Calculated properties

Ca8Mg8(NO4)(AsO4)7F8 (#5), (001) face
functional: r2SCAN
remark: may be polar
surface energy γ: 1.15 J/m^2

Sr8Zr7WO24 (#2), (001) face
functional: r2SCAN
surface energy γ: 1.25 J/m^2

ZnBe2S3 (Cc)
functional: r2SCAN+rVV10
heat of formation: -1.13 eV/atom

CdZn3Te4 (P-43m)
functional: DD-RSH-CAM with spin-orbit coupling
calculated Eg: 2.20 eV

Ga4SnBi2Te (#121)
functional: HSE06
calculated Eg: 0.00 eV

K4HfTe4 (#137)
functional: HSE06
calculated Eg^dir: 3.19 eV

Li2ZnSnS4 (#7)
functional: r2SCAN's harmonic phonons
ΔEg(ZPR) at fixed lattice constants with r²SCAN phonons: -199 meV
ΔEg(300 K) at fixed lattice parameters with r2SCAN phonons: -372 meV

Sr2Sn (#62)
functional: r2SCAN
K0: 27 GPa